Computed values

Crystal & Symmetry & System & Functional & Remark & Result \\
\hline
(100)-oriented tetragonal Ni3Ge surface & I4/mmm, tetragonal & 7.2 Å film & LDA & - & work function 4.90 eV \\
tetragonal Ba2Sr2Cu & P4/mmm, tetragonal & - & PET-OMAD-S (machine-learned potential) & - & shear modulus (Hill average) 10.53 GPa; Young's modulus (Hill average) 25.33 GPa; elastic constant C11 27.73 GPa; elastic constant C12 7.60 GPa; elastic constant C13 7.24 GPa; elastic constant C33 28.10 GPa \\
(11-20)-oriented hexagonal Na6AsBi surface & P-6m2, hexagonal & 7.9 Å film & HISS & - & calculated band gap 0.37 eV \\
orthorhombic Ca2Al2O5 & Ima2, orthorhombic & Re_Al (4-fold site), 1 in 8 & HSE06 & - & calculated widest gap near the Fermi level 1.999 eV; calculated gap between filled and empty levels 1.999 eV; net spin moment of the cell 2 μB \\
orthorhombic SnGeS2Se2 & P222, orthorhombic & - & mBJ & - & hole mass (harmonic mean over directions) 2.972 m_e \\
CaRu6P4 & P-6m2 & O substituting for P (9-fold site), 1 in 12 & r²SCAN & - & lattice constant a 6.897 Å; lattice constant c 3.694 Å; mean distance from the doped site to its 9 nearest neighbours 2.398 Å; change in volume per atom -0.602 % \\
SrCa5O6 & C2/m & (010) surface, 5.1 Å film & r²SCAN+D3(BJ)-ATM & - & electron affinity 1.67 eV \\
trigonal La2PdAl6 & P-3m1, trigonal & - & r²SCAN & - & formation energy -0.55 eV/atom \\
(10-10)-oriented rhombohedral Ta3Nb3Pt2 surface & R32, rhombohedral & 8.4 Å film & GGA-PBEsol & - & surface energy 2.78 J/m2 \\
cubic Nb6NiAu & Pm-3, cubic & neutral V_Au, 32-atom cell & r²SCAN & - & mean outward shift of the defect site's first shell of neighbours -0.064 Å; largest shift of a host atom 0.069 Å \\
CoAlCl6 & - & two-dimensional crystal & SCAN+rVV10 & - & electron affinity 5.43 eV \\
hexagonal TaW3Se6Te2 & P-6m2, hexagonal & Nb_W (next to 3 Se and 3 Te), 1 in 9 & HSE06 & - & density of states within about 0.4 eV of the Fermi level 0.280 states/eV per atom \\
triclinic Y4HfZrO10 & P-1, triclinic & F_O (site 4 of 5), 1 in 20 & r²SCAN & - & lattice constant a 5.482 Å; lattice constant b 6.528 Å; lattice constant c 7.580 Å; mean distance from the doped site to its 3 nearest neighbours 2.318 Å; change in volume per atom -0.831 % \\
(001)-oriented monoclinic FePdSb4 surface & P21/c, monoclinic & 12.8 Å film & r²SCAN & doubtful: it includes the strain energy of another functional's geometry & surface energy 0.53 J/m2 \\
Sc6SiSe3S2 & C2/m & Bi substituting for Sc (site 2 of 2), 1 in 18 & r²SCAN+D3(BJ) & - & density of states within about 0.4 eV of the Fermi level 0.435 states/eV per atom \\
orthorhombic Cd2SeTe & Pmm2, orthorhombic & - & r²SCAN & - & lattice constant a 4.500 Å; lattice constant b 4.500 Å; lattice constant c 18.92 Å \\